DFT results

[PBEsol] cubic Cu [Fm3̄m], 90° (edge) 1/2⟨110⟩ dislocation, 1/2⟨110⟩(111) slip system, dislocation line along ⟨112⟩, dipole array with a core–core distance of 22 Å (remark: not checked against measurements; includes a splitting whose width the cell sets): core energy for a core radius of one Burgers vector = 0.075 eV/Å